First-principles data

We ran PET-MAD-S 1.6 (machine-learned potential) on WGe2 in I4/mmm, No. 139 and found that its min. optical phonon freq. at Γ (imag. as negative) is 168.8 cm⁻¹.
When MgSe in P4_2/mnm, No. 136 ((100) biaxial strain, ε = -0.8%) is calculated with r²SCAN, the min. optical phonon freq. at Γ (imag. as negative) is 27.93 cm⁻¹, the mean clamped-ion dielectric constant is 4.072 and the n_avg (long-wavelength limit, mean over directions) is 2.018. Experimentally, unstrained MgSe (phase not stated) has a refractive index of 2.42 (at 589 nm). Experimentally, unstrained MgSe (rock salt, Fm-3m) has an electronic permittivity of 5.9.
When La2Y2O4TeSe in Amm2, No. 38 ((001) biaxial strain, ε = -1%) is calculated with r²SCAN, the min. optical phonon freq. at Γ (imag. as negative) is 65.14 cm⁻¹, the mean clamped-ion dielectric constant is 5.924 and the n_avg (long-wavelength limit, mean over directions) is 2.434.
When TiMo4Al3 in I4/mmm, No. 139 is calculated with GGA-PBEsol, the min. optical phonon freq. at Γ (imag. as negative) is 95.63 cm⁻¹.